DFT results

Compound	Symmetry	Case	Theory	Remark	Isotropic part of the ¹⁷O hyperfine tensor [MHz]	Electron–nuclear dipolar coupling constant T for ¹⁷O (A∥ = A_iso + 2T) [MHz]	e²qQ/h for ¹⁷O [MHz]	Atomic spin population (Voronoi partitioning) [electrons]
HfO2	Pca21	Sc on Hf's site next to Ta on Hf's site, charge -1, spin 1/2, about C1 symmetry, nucleus: O with 1 Ta at 2.04 Å and 2 Hf at 2.11 to 2.14 Å, 2.04 Å from the atom with the most spin	PBEsol on HSE06 geometries	the electron may be partly the host's own	4.20	-3.72	2.31	0.044